Computed values

At the r2SCAN level, a bromine interstitial in vanadium disilicide (P6_222, #180) (Br kicks out one Si and occupies its site, Br2 partial pressure of 1 bar, neglecting compound formation) (remark: not checked against measurements; the lowest interstitial has a host atom off its site, which may take a high barrier to reach; in the undisturbed crystal it would dissolve less, bind to vacancies much more strongly and perhaps move faster) shows a log10 of the equilibrium concentration of dissolved Br in atoms per host atom at 100 °C of -113.4, a log10 of the equilibrium concentration of dissolved Br in atoms per host atom at 400 °C of -65.0 and a log10 of the equilibrium concentration of dissolved Br in atoms per host atom at 800 °C of -42.4.

According to LAK on r2SCAN geometries, an O atom (bonded to 2 In and 1 Ga; to 3 In and 1 Ga without the defect; 2.07 Å from the defect) at an O vacancy (charge +2; the missing O was bonded to 3 In and 1 Ga; nearest metals In at 2.4 Å, In at 2.4 Å, In at 2.5 Å, Ga at 2.6 Å and Ga at 2.6 Å) in amorphous In-Ga-Zn oxide (In:Ga:Zn = 2:3:1) (remark: such values missed their lab check; a learned potential made the glass; includes a lasting rearrangement of the glass) has an electric quadrupole coupling constant C_Q of the O-17 nucleus of 4.76 MHz.

According to transition-state theory with Eckart tunneling on ωB97M-V//ωB97X-D3(BJ), the gas-phase protolysis Ru(CH3)Cp(CO)2 + HBr → RuCpBr(CO)2 + CH4 (remark: this method missed its lab check on rates) has a decadic logarithm of the fraction of reactive collisions in the infinite-pressure limit at 100 °C of -13.2, a decadic logarithm of the fraction of reactive collisions in the infinite-pressure limit at 200 °C of -11.3, a decadic logarithm of the fraction of reactive collisions in the infinite-pressure limit at 300 °C of -10.1 and a decadic logarithm of the fraction of reactive collisions in the infinite-pressure limit at 400 °C of -9.1.

According to PBEsol, an isolated Ta adatom on Au(111) under 3% biaxial compressive strain (remark: the same calculation in r2SCAN+rVV10 missed its lab check on metal adatoms; the adatom is metastable, as it's lower once it enters or rearranges the surface; functionals disagree on its spin) has an adsorption energy referenced to the isolated gas-phase atom (negative if bound) of -4.956 eV.

According to HSE06, a hydrogen interstitial next to a germanium atom occupying a silicon lattice site in alpha-quartz silica (total spin moment of 1 μB in the 0 charge state and 0 μB in the -1 charge state) (remark: it has rearranged away from the named sites; one charge is never the lowest (negative U)) has a ΔQ (0/-1) of 5.33 amu^½ Å and a maximum atomic displacement between charge states 0 and -1 of 0.45 Å.

At the rev-vdW-DF2 on r2SCAN+rVV10 geometries level, the reaction Si-Si + HCl → Si-Cl + H-Si of one molecule with one Si-Si bond in amorphous Si40O70 (SiOₓ, x = 1.75) (local geometry of one site picked for a low-lying saddle point: 2.35 Å bond from the attacked Si (bound to 3 O, 1 Si) to the leaving Si (bound to 3 O, 1 Si, angles to the bond 105°, 112° and 116°)) (remark: the same calculation in r2SCAN+rVV10 missed its lab check on reaction energies; the glass is a bond-switching model) shows a reaction energy relative to the gas-phase molecule and the pristine glass (negative = exothermic) of -0.20 eV.

At the r2SCAN level, an O atom (bonded to 2 Ga and 2 Zn; 3.06 Å from the defect) at interstitial H (charge -1; as H on metal; nearest metals Zn at 1.6 Å, Zn at 1.7 Å, Zn at 2.8 Å, Ga at 3.0 Å and Zn at 3.1 Å) in amorphous Ga-Zn oxide (Ga:Zn = 2:1) (remark: such values missed their lab check; a learned potential made the glass; usually not the lowest form at this charge) shows an electric quadrupole coupling constant C_Q of the O-17 nucleus of -1.49 MHz and an EFG tensor asymmetry of 0.83.

At the transition-state theory on RPBE//r2SCAN+rVV10 level, the reaction BCl* → B* + Cl* (decomposition of an adsorbed fragment; the group's Cl moves to a surface Ge atom that is two bonds from its site) bridging the two atoms of one dimer (Ge and Ge) on otherwise clean Ge(001)-2×1 (2.56 nm² cell) (remark: r2SCAN+rVV10 missed its lab check on barriers) shows a base-10 logarithm of the barrier-crossing rate constant in s⁻¹ at 300 °C of 2.3, a base-10 logarithm of the barrier-crossing rate constant in s⁻¹ at 400 °C of 3.9 and a base-10 logarithm of the barrier-crossing rate constant in s⁻¹ at 500 °C of 5.0.

According to BEEF-vdW on rescaled rev-vdW-DF2 geometries, outward diffusion of O at the Si-terminated Mo3Si(110) surface (the most weakly bound atom of an adsorbed layer of 10.3 O atoms/nm² (7 per cell), with the others left on the surface, from its most stable site 2.15 to 4.3 Å deep to that up to 2.15 Å deep) (remark: not checked against measurements; not the effective barrier, as the route passes a lower minimum that would trap the atom) has an E_TS − E_IS without zero-point energy of 0.30 eV.

According to HSE06, Ca on Ga's site next to Si on Ga's site in beta-Ga2O3 (C2/m) (charge +1, spin 1/2, on the Ga site with 4 O at a mean 1.84 Å and the Ga site with 6 O at a mean 2.00 Å, about C1 symmetry, nucleus: O with 2 Ga at 1.91 to 2.06 Å and 1 Ca at 2.32 Å, with the most spin) has an isotropic ¹⁷O hyperfine constant A_iso of -52.6 MHz, an A_dip(¹⁷O) (A∥ = A_iso + 2A_dip) of -127 MHz, a ¹⁷O quadrupole coupling constant of -14.3 MHz, an asymmetry parameter of the electric-field-gradient (EFG) tensor of 0.56, a spin density integrated over the atom's Voronoi cell of 0.858 electrons and an integrated s spin density inside the atomic PAW sphere of 0.013 electrons.

According to harmonic transition-state theory on rev-vdW-DF2, the reaction Si2H6* + F* → SiH3SiH2* + HF* on Mo(321) precovered with 10.8 F per nm² (1.11 nm² of surface per periodic cell) (remark: this method missed its lab check on clean surfaces' barriers; an adsorbate has partly split; an adsorbed state may be short-lived; it may split as it lands; the barrier may be far too high, as the path may not begin at the reactant's lowest pose) has a log10 of the forward rate constant in s⁻¹ at 200 °C, per site at unit coverages of -9.3, a log10 of the forward rate constant in s⁻¹ at 300 °C, per site at unit coverages of -4.9 and a log10 of the forward rate constant in s⁻¹ at 400 °C, per site at unit coverages of -1.9.

According to r2SCAN, a rhodium atom occupying an indium lattice site in cubic indium oxide (In site, CN = 6 (O), d_avg = 2.18 Å, M = 2 μB (q = +2), 1 μB (q = +1)) has a ΔQ (+2/+1) of 1.40 amu^½ Å and a maximum atomic displacement between charge states +2 and +1 of 0.10 Å.

At the HSE06 level, an osmium atom occupying a zirconium lattice site in baddeleyite (zirconia) (charge +1, spin 3/2, about C1 symmetry, nucleus: Zr with 7 O at 2.04 to 2.25 Å, 3.22 Å from the atom with the most spin) (remark: hardly checked against measurements for such a metal; the isotropic part is numerically unsure by about 3 MHz; the isotropic part lacks core polarization) shows a ⁹¹Zr principal hyperfine coupling constant of smallest magnitude of -6.30 MHz, a ⁹¹Zr hyperfine interaction tensor eigenvalue of second-largest magnitude of -6.82 MHz and a ⁹¹Zr principal hyperfine coupling constant of largest magnitude of -9.07 MHz.

At the r2SCAN level, O vacancy with added H near the amorphous La2O3/amorphous SiO2 interface (depth in a-La2O3 = 0.5 Å, relative to interface 1) (remark: one site in one model; includes a wider rearrangement of the stack; not checked against measurements) shows a H dissociation energy to interstitial H 3.5 Å into a-SiO2, E_F at the CBM of a-La2O3 of 0.61 eV.

At the HSE06 level, an Se-substituted N dangling bond with two Si back-bonds near the Si3N4/polar Al0.25Ga0.75N interfaces (3.3 Å inside a-Si3N4, from interface 1, the metal face (0001) of Al0.25Ga0.75N against Si3N4) (remark: one site in one model) shows a total spin magnetization in charge state -1 of 1 Bohr magnetons, a d_min of the Se atom (bond to Si, q = -1) of 2.309 Å, an intrinsic atomic orbital (IAO) partial charge of Se in charge state -1 of -0.49 e and a max. Hirshfeld spin per atom (Se, q = -1) of 0.32 Bohr magnetons.

According to rev-vdW-DF2//r2SCAN+rVV10, AlMe2(OiPr) adsorbed on bare β-Si3N4(0001) (coverage 0.67 per nm², reacted: split into Al (on N), 2 × CH3 (on Si) and C3H7O (on Si), 2 Al-C and 1 Al-O bonds opened) (remark: not checked against measurements; counts from the monomer, though the vapour can be largely dimers; the surface is metastable, as it has a lower form; other products may be lower) has an adsorption energy with surface reaction, referenced to the gas-phase molecule (exothermic negative) of -7.24 eV.

According to LC-ωPBE-D3(BJ)/SMD//B3LYP-D4, HF-mediated Zr–O bond scission in the ZrO2 model cluster Zr(OH)3-OZr(OH)3 in water (1 more explicit water molecule(s), etchant 1 M, mechanism in which the metal first takes up the new group) (remark: this method missed its lab check; the change with temperature is unreliable; rough, as its top isn't a saddle; the metal has fewer neighbors than in many solids, so may react far more easily than its film; the metal may hold too few waters; ωB97M-V's barriers on metals are below measured ones; forms with a further bridge, which can be much lower, were left out) has a lg(k/s⁻¹) per bond from Eyring theory at 80 °C and c(etchant) = 1 mol/L of 5.2.

At the r2SCAN+rVV10//rev-vdW-DF2 level, HCOOH* → CHOH* + O* on Rh(111) precovered with 1.3 hfac nm⁻² (1.57 nm² cell, hfac: hexafluoroacetylacetonate) (remark: not checked against measurements; the slab's lower magnetic state isn't used) shows a surface reaction energy ΔE, each adsorbate in its own cell of 0.10 eV.

At the DD-r2SCAN level, a phosphorus atom occupying a silicon lattice site next to a phosphorus atom occupying a carbon lattice site in 4H-silicon carbide (hk configuration, C(h) and Si(k) sites, total magnetic moment 0 μ_B for q = +2 and 1 μ_B for q = +1) (remark: one charge is never the lowest (negative U); the pair isn't bound at some charges; such values missed their lab check) shows a relaxation energy in charge state +2, from the equilibrium geometry of charge state +1 of 0.81 eV, a Huang–Rhys factor on the q = +2 potential energy surface, starting from the q = +1 structure of 14, an effective phonon energy at charge +2, +2/+1 configuration coordinate of 54 meV, an effective phonon energy at charge +1, +2/+1 configuration coordinate of 45 meV and a free-to-bound emission linewidth at 0 K (hole capture in charge state +1) of 0.54 eV.

According to r2SCAN on r2SCAN+rVV10 geometries, a freestanding (100)-oriented HfO2 thin film 6 cation layers thick, cut from the ferroelectric orthorhombic Pca2_1 phase (c-polar, 1×2 surface cell (51 Å²), clean faces, 1 Y_Hf + 1 H_i, both at the outermost cation layer) (remark: not checked against measurements; the doped film is only metastable) has an incorporation energy of Y from bixbyite Y2O3 and H2O, with monoclinic HfO2 as by-product of -1.484 eV per Y and a doping-induced shift of the dopant-side vacuum level relative to the far-side vacuum level of -1.34 eV.

At the G0W0@r2SCAN + r2SCAN relaxation energies level, an arsenic atom occupying an oxygen lattice site in cubic strontium titanate (remark: a charge may not be stable; the host's gap is unsure; not converged with the cell's size; not checked against measurements) shows a transition level (+6/+5) above E_v of 0.33 eV.

According to rev-vdW-DF2, the band of the rock of SiH3 bonded to Ge (2 modes per cell) at the reacting site after the step Si2H6(g) → SiH3* + SiH3* (at neighbouring atoms of two dimers in one row (bare Si and bare Ge)) on Si(001)-(2×1) surface terminated with hydrogen except at the reaction site (cell covering 2.4 square nanometres) (remark: not checked against measurements; the product may have lower forms) has an infrared intensity per cell for polarization perpendicular to the surface of 0.2 km/mol.

At the HISS + one-dimensional multiphonon theory with HSE06 coupling level, a gold atom occupying a hafnium lattice site in ordered Hf0.5Zr0.5O2 (Pc, #7) (total spin moment of 0 μB in the -1 charge state and 1 μB in the -2 charge state) (remark: such values missed their lab check badly, and real capture can be far faster) shows an electron trapping cross-section at 300 K, direct multiphonon mechanism, trap charge -1 before capture of 1.8e-20 cm².

According to r2SCAN, a silicon atom occupying an yttrium lattice site next to an aluminum atom occupying an yttrium lattice site in cubic yttrium oxide (Ia-3, #206) (Q = +1 e, one Y site with CN = 6, d(Y–O) = 2.28 Å, the other with CN = 6, d(Y–O) = 2.25–2.33 Å) (remark: such values missed their lab check, which had only other elements) has a defect-induced change in the 3d binding energy of one yttrium atom 5.2 Å from the center of the defect (initial-state model, relative to the perfect crystal) of 0.63 eV and a defect-induced change in the 3d binding energy of one yttrium atom 5.3 Å from the center of the defect (initial-state model, relative to the perfect crystal) of 0.15 eV.